{"compound": "H2O adsorbed on the W(110)(2×1)-O surface with O in threefold hollows at 1/2 ML", "system": "undissociated, 0.88 molecules/nm²", "method": "rev-vdW-DF2", "shortest bond length between an O atom of the adsorbate and an W atom of the surface [Å]": 2.31}